Calculated properties

## rock-salt burnt lime
G0W0 with the Bethe-Salpeter equation (from r2SCAN) results
energy of the lowest-lying direct excitonic state at the G₀W₀+BSE level: 6.37 eV
theoretical excitonic binding energy entering the optical bandgap: 0.53 eV